| compound | space group | functional | lattice thermal conductivity along a at 300 K by the Boltzmann equation in r2SCAN [W/(m K)] | lattice thermal conductivity along b at 300 K by the Boltzmann equation in r2SCAN [W/(m K)] | lattice thermal conductivity along c at 300 K by the Boltzmann equation in r2SCAN [W/(m K)] | free path beyond which half of the heat is carried at 300 K by the Boltzmann equation in r2SCAN [nm] | mean lattice thermal conductivity with one isotope of each element at 300 K by the Boltzmann equation in r2SCAN [W/(m K)] | share of the heat-carrying phonons' scattering that is by four-phonon collisions at 300 K by the Boltzmann equation in r2SCAN [%] |
|---|---|---|---|---|---|---|---|---|
| CdInPS | Pmn2₁ | r2SCAN | 17.49 | 12.86 | 14.65 | 221.0 | 15.40 | 23.7 |